First-principles data

TiRu₃C (space group Pm3̄m, #221) by optB86b-vdW -> Poisson's ratio (Voigt–Reuss–Hill average) 0.241, longitudinal sound velocity vl (polycrystalline) 7.408 km/s, isotropic aggregate VS 4.327 km/s, Debye temperature from elastic wave velocities 610.4 K
LiTiRhSn (space group F4̄3m, #216) by DFT-PBEsol -> Poisson's ratio (Voigt–Reuss–Hill average) 0.295, longitudinal sound velocity vl (polycrystalline) 5.501 km/s, isotropic aggregate VS 2.969 km/s, Debye temperature from elastic wave velocities 399.5 K
tolovkite (IrSbS) by DFT-r2SCAN -> Poisson's ratio (Voigt–Reuss–Hill average) 0.237, longitudinal sound velocity vl (polycrystalline) 5.245 km/s, isotropic aggregate VS 3.080 km/s, Debye temperature from elastic wave velocities 383.1 K
NaLi2N (space group I-4m2) by DFT-PBEsol (remark: doubtful) -> Poisson's ratio (Voigt–Reuss–Hill average) 0.316
NbRuRhCu (space group Pmmm, #47) by DFT-PBEsol -> Poisson's ratio (Voigt–Reuss–Hill average) 0.316, longitudinal sound velocity vl (polycrystalline) 6.016 km/s, isotropic aggregate VS 3.122 km/s, Debye temperature from elastic wave velocities 433.8 K
RhAuCuZn (space group Pmmm, #47) by DFT-PBEsol -> Poisson's ratio (Voigt–Reuss–Hill average) 0.361, longitudinal sound velocity vl (polycrystalline) 4.473 km/s, isotropic aggregate VS 2.086 km/s, Debye temperature from elastic wave velocities 292.1 K
Fe₃CoNi (space group Cmcm, #63) by DFT-r2SCAN -> Poisson's ratio (Voigt–Reuss–Hill average) 0.312, longitudinal sound velocity vl (polycrystalline) 6.024 km/s, isotropic aggregate VS 3.148 km/s, Debye temperature from elastic wave velocities 465.9 K
ordered FrCl₀.₂₅Br₀.₇₅ (space group Pm3̄m, #221) by DFT-PBEsol -> Poisson's ratio (Voigt–Reuss–Hill average) 0.312, longitudinal sound velocity vl (polycrystalline) 1.991 km/s, isotropic aggregate VS 1.040 km/s, Debye temperature from elastic wave velocities 95.30 K